| Formula | Symmetry | Theory | Remark | Formation energy per atom [eV per atom] | measured |
|---|---|---|---|---|---|
| TaCu<sub>3</sub>Se<sub>2</sub>Te<sub>2</sub> | #35 | PET-MAD-S 1.6 (machine-learned potential) | - | -0.46 | - |
| Al<sub>2</sub>Ti<sub>6</sub>N | #225 | DFT (LDA) | - | -0.76 | - |
| MoFr<sub>2</sub>OBr<sub>5</sub> | #107 | TPSS | doubtful: it includes the strain energy of another functional's geometry | -1.42 | - |
| Bi<sub>2</sub>Ca<sub>3</sub> | #148 | DFT-PBEsol | - | -0.91 | Bi2Ca3 (phase not stated): formation enthalpy -126 kcal/mol (298 K) |
| Ta<sub>2</sub>Ba<sub>3</sub>O<sub>8</sub> | #166 | MACE-MPA-0 (machine-learned potential) | - | -3.13 | - |
| Cu<sub>5</sub>Ag | #123 | DFT-PBEsol | - | 0.05 | - |
| InCd<sub>2</sub>AgO<sub>4</sub> | #121 | WC | doubtful: it includes the strain energy of another functional's geometry | -0.91 | - |
| FrAuS | Cmcm | DFT (r2SCAN) | - | -0.86 | - |